Computed values

We ran r2SCAN on TaIn2BiO8 in Cmmm, no. 65 (T = 600 K) and found that its median mean free path Λ of thermal energy carriers is 11 nm, its median velocity of the phonons responsible for heat conduction is 2.9 km/s and its median lifetime of heat-carrying phonons is 3.7 ps.
We ran r2SCAN+rVV10 on ThTe3 (thorium tritelluride) in P2_1/m, no. 11 (T = 300 K) and found that its median mean free path Λ of thermal energy carriers is 29 nm, its median velocity of the phonons responsible for heat conduction is 1.3 km/s and its median lifetime of heat-carrying phonons is 20 ps.